DFT results

Q: What does r2SCAN+rVV10 give for an inhibitor layer of butylphosphonic acid (bound by BuPO3H2 + OH* → PC4H10O3* + H2O) on model native oxide of W: a-WO3, 4.1 OH nm⁻² (in-plane cell area 1.46 nm², areal density of 0.7 molecules/nm²) (remark: one patch of a glass that a learned potential made)?
A: The average oxygen–tungsten distance for the bonds that attach the adsorbate to the surface is 1.95 angstrom, the mean Bader charge of the largest adsorbed fragment of a molecule is -0.55 e and the inhibitor-induced change in the dipole moment of the cell, relative to the uninhibited surface, positive if its positive end points away from the surface is 0.27 e Å.

Q: What does r2SCAN+rVV10 give for an inhibitor layer of CF3COOH (bound by CF3COOH → C2OF3* + O* + ½ H2) on clean (110) facet of W (in-plane cell area 1.48 nm², areal density of 0.7 molecules/nm²) (remark: the first product reacted further)?
A: The average oxygen–tungsten distance for the bonds that attach the adsorbate to the surface is 2.10 angstrom, the average carbon–tungsten distance for the bonds that attach the adsorbate to the surface is 2.28 angstrom, the mean Bader charge of the largest adsorbed fragment of a molecule is -1.49 e and the inhibitor-induced change in the dipole moment of the cell, relative to the uninhibited surface, positive if its positive end points away from the surface is -0.11 e Å.